Calculated properties

BaSn2PAs [P4mm, #99], under an applied pressure of 6 GPa | LDA (remark: doubtful) | density of states within about 0.2 eV of the Fermi level: 0.387 states/eV per atom
MnHg2S3 [I-4m2, #119], biaxially strained by +0.5% in the (100) plane | PBEsol | volume: 23.4 Å³/atom